Simulation summary

C₃Sc₄ (space group I4̄3d); r²SCAN + SOC (remark: The undoped crystal's own electrons and holes change the coefficient by 10 μV/K or more up to 10¹⁸ per cm³ at 600 K and up to 10¹⁹ at 900 K, and the second set's often at heavier doping and lower temperature too. Those values hang on the gap, and on giving electrons and holes the same relaxation time. r2SCAN usually makes a gap too narrow. HSE06 gives these bands a gap of 1.01 eV); undoped Seebeck coefficient with scattering by density of states (300 K): 668 μV/K; undoped Seebeck coefficient with scattering by density of states (600 K): 458 μV/K; undoped Seebeck coefficient with scattering by density of states (900 K): 340 μV/K
Sm2O2Se (space group P-3m1), at 600 K; r2SCAN; lattice thermal conductivity: 6.4 W/(m K); isotopically pure lattice thermal conductivity: 6.6 W/(m K); lattice thermal conductivity in 100 nm grains: 4.8 W/(m K); lattice thermal diffusivity: 3.0 mm²/s; isochoric heat capacity: 2.15 MJ/(m³ K); heat capacity weighted anharmonic linewidth percent of frequency: 2.8